First-principles data

We ran GGA-PBE on LuReO₂N₂ in Cmcm, orthorhombic and found that its calculated direct band gap is 2.08 eV.

When Ca₄BiBr₅ in Cmmm, orthorhombic is calculated with HSE, the calculated direct band gap is 2.39 eV.

We ran HSE on K2NaLaP2 in Ibam and found that its calculated direct band gap is 1.87 eV.

When LaBiNi₂O₆ in R3, rhombohedral is calculated with r2SCAN+U, the calculated direct band gap is 1.15 eV.

When TlTaO₃ in R3m, rhombohedral is calculated with r²SCAN, the calculated direct band gap is 1.76 eV.

When BaCaMgTe₃ in Cmcm, orthorhombic is calculated with HSEsol, the calculated direct band gap is 2.20 eV, the theoretical density is 4.83 g/cm³ and the E_hull (compound itself excluded from the hull) is 26 meV per atom.

We ran HSE on K₂ZrF₆ in Fm3̄m, cubic and found that its calculated direct band gap is 9.11 eV and its theoretical density is 2.82 g/cm³. When K2ZrF6 (C2/c) is measured, the density is 3.48 g/cm³ (298 K).

We ran r²SCAN on LiLuZnP₂ in P3m1, trigonal and found that its calculated direct band gap is 1.92 eV.

We ran r2SCANh on Zn₃SiSb₂Te₂ in P4̄m2, tetragonal and found that its calculated direct band gap is 0.83 eV and its theoretical density is 5.37 g/cm³.

We ran GGA-PBE on NiPtF₆ in P3̄1c, trigonal and found that its calculated direct band gap is 1.35 eV.

We ran HSE on TlTmTe2 in R-3m (remark: 4f levels left out) and found that its calculated direct band gap is 2.10 eV.

We ran HSE on LiAsF₄ in C2, monoclinic and found that its calculated direct band gap is 6.74 eV.